Computed values

BaCa3S4 (Cmmm) by DD-PBE0 -> theoretical band gap 3.52 eV